Calculated properties

The band of the O-H stretch of weakly hydrogen-bonded OH bonded to Si (mixed with the O-H stretch of weakly hydrogen-bonded OH bonded to Hf and Si; one mode per cell) at the reacting site after the step O-HfBr3* + H → O-HfBr2* + HBr (earlier: HfBr4 binds at O-H and loses Br as HBr) on α-cristobalite SiO2(101) with 4.9 single silanols per nm² (1.6 nm² cell) was studied in r²SCAN+rVV10 (remark: not checked against measurements; the product may have lower forms), where its infrared intensity (per cell, field normal to the surface) equals 91 km/mol.